Computed values

We ran HSE06 on Zn$_{4}$FeSe$_{5}$ [Cm] and found that its calculated band gap is 2.6 eV. We ran HSE06 on CsNaHgF$_{6}$ [P312] and found that its calculated band gap is 2.6 eV. We ran HSE06 on MgHfPd$_{2}$Sb$_{2}$ [I$\bar{4}$2d] and found that its calculated band gap is 0.4 eV. When C$_{15}$H$_{8}$F$_{3}$NO$_{2}$ [Cc] is calculated with HSE06, the calculated band gap is 3.9 eV.